Within DFT-PBEsol, LiScS2 (space group P-6m2) (remark: doubtful) is found to have a cell volume per atom of 20.5 Å3/atom. WVN2 (space group Imm2) was studied in DFT-PBEsol, where its cell volume per atom equals 9.2 Å3/atom.